Calculated properties

Calculations on hexagonal Cr1 N1 in #187 with r²SCAN yield a ρλ product along the least favorable axis of 28.5 ×10⁻¹⁶ Ω m².
Calculations on SrNi6As2 in P4/mmm with r²SCAN yield a ρλ product along the least favorable axis of 24.6 ×10⁻¹⁶ Ω m² and a spin polarization of the current of 29 %.
With r²SCAN, we obtain for rhombohedral Ba1 La2 Pt9 in #166 a ρλ product along the least favorable axis of 32.7 ×10⁻¹⁶ Ω m².
With r²SCAN, we obtain for hexagonal Ca1 Rh3 Si2 in #191 a ρλ product along the least favorable axis of 32.0 ×10⁻¹⁶ Ω m².
Calculations on rhombohedral Ni1 Rh2 Y4 in #166 with r²SCAN yield a ρλ product along the least favorable axis of 17.8 ×10⁻¹⁶ Ω m².
Calculations on monoclinic Ir2 Sn1 Te6 in #12 with r²SCAN+rVV10 yield a ρλ product along the least favorable axis of 50.5 ×10⁻¹⁶ Ω m².
Calculations on rhombohedral Ca1 Ir9 Y2 in #166 with r²SCAN yield a ρλ product along the least favorable axis of 16.2 ×10⁻¹⁶ Ω m².
Calculations on tetragonal Hf1 Mg4 Pt5 in #123 with r²SCAN yield a ρλ product along the least favorable axis of 14.1 ×10⁻¹⁶ Ω m².
With r²SCAN, we obtain for tetragonal Ag1 Hf1 Mg1 Sc1 in #99 a ρλ product along the least favorable axis of 26.3 ×10⁻¹⁶ Ω m².
With r²SCAN, we obtain for Ca2ZnBiN in P4/mmm a ρλ product along the least favorable axis of 111 ×10⁻¹⁶ Ω m².
With r²SCAN, we obtain for Sc5Te in Cm a ρλ product along the least favorable axis of 107 ×10⁻¹⁶ Ω m² and a spin polarization of the current of 4 %.
With r²SCAN, we obtain for tetragonal Cu2 Ge4 Nb1 Zr1 in #99 a ρλ product along the least favorable axis of 82.4 ×10⁻¹⁶ Ω m².
With r²SCAN, we obtain for orthorhombic Al10 Ca1 Ru2 in #63 a ρλ product along the least favorable axis of 41.4 ×10⁻¹⁶ Ω m².
With r²SCAN+rVV10, we obtain for monoclinic Bi1 Cr1 S2 in #11 a ρλ product along the least favorable axis of 574 ×10⁻¹⁶ Ω m².
Calculations on rhombohedral In1 La2 Ni16 in #160 with r²SCAN yield a ρλ product along the least favorable axis of 20.3 ×10⁻¹⁶ Ω m² and a spin polarization of the current of 55 %.
With r²SCAN, we obtain for Ti3Rh4Au in P4/mmm a ρλ product along the least favorable axis of 37.4 ×10⁻¹⁶ Ω m².
With r²SCAN, we obtain for rhombohedral K1 Li6 O6 Zr1 in #166 a ρλ product along the least favorable axis of 37.5 ×10⁻¹⁶ Ω m² and a spin polarization of the current of -100 %.
With r²SCAN, we obtain for tetragonal Fe1 Ir5 Ti4 in #123 a ρλ product along the least favorable axis of 31.5 ×10⁻¹⁶ Ω m² and a spin polarization of the current of 4 %.
With r²SCAN, we obtain for ScPtAg in Cmcm a ρλ product along the least favorable axis of 38.8 ×10⁻¹⁶ Ω m².
Calculations on monoclinic As4 Ba1 Sr1 in #6 with r²SCAN+rVV10 yield a ρλ product along the least favorable axis of 506 ×10⁻¹⁶ Ω m².
With r²SCAN, we obtain for tetragonal Cu2 Sn2 Y1 in #129 a ρλ product along the least favorable axis of 20.6 ×10⁻¹⁶ Ω m².
With r²SCAN+rVV10, we obtain for rhombohedral As8 Te9 in #166 a ρλ product along the least favorable axis of 998 ×10⁻¹⁶ Ω m².
With r²SCAN, we obtain for orthorhombic Au7 Pt5 Sr1 in #44 a ρλ product along the least favorable axis of 18.8 ×10⁻¹⁶ Ω m².
Calculations on orthorhombic Cu1 Ru1 Zn6 in #65 with r²SCAN yield a ρλ product along the least favorable axis of 16.5 ×10⁻¹⁶ Ω m².
Calculations on orthorhombic Sb2 Y1 in #64 with r²SCAN+rVV10 yield a ρλ product along the least favorable axis of 137 ×10⁻¹⁶ Ω m².
With r²SCAN+rVV10, we obtain for monoclinic Mn1 Na2 Np1 Te4 in #10 a ρλ product along the least favorable axis of 163 ×10⁻¹⁶ Ω m² and a spin polarization of the current of 100 %.
Calculations on rhombohedral Ag1 Al2 Pr1 in #166 with r²SCAN yield a ρλ product along the least favorable axis of 31.2 ×10⁻¹⁶ Ω m².
Calculations on hexagonal As2 Ge1 Hf3 Ru3 in #189 with r²SCAN yield a ρλ product along the least favorable axis of 33.5 ×10⁻¹⁶ Ω m².
Calculations on La8RuAu5 in I-4 with r²SCAN yield a ρλ product along the least favorable axis of 34.0 ×10⁻¹⁶ Ω m².
With r²SCAN, we obtain for monoclinic As6 Hf1 Y5 in #12 a ρλ product along the least favorable axis of 37.2 ×10⁻¹⁶ Ω m².
Calculations on Mg2Pd5Pt4 in P-1 with r²SCAN yield a ρλ product along the least favorable axis of 18.5 ×10⁻¹⁶ Ω m².
Calculations on hexagonal Al3 Ge2 Mn1 Sc3 in #189 with r²SCAN yield a ρλ product along the least favorable axis of 37.3 ×10⁻¹⁶ Ω m².